* monoclinic SrLaCuRuO6 (Pc, No. 7): r²SCAN+U Curie Weiss temperature -85 K
* hexagonal Gd3CuSiS7 (P63, No. 173): r²SCAN Curie Weiss temperature -6.0 K
* Rb2FeO4 (Pnma): r²SCAN+U Curie Weiss temperature -1.2 K
* monoclinic BaTi3(BO3)4 (C2, No. 5): r²SCAN+U Curie Weiss temperature -5.4 K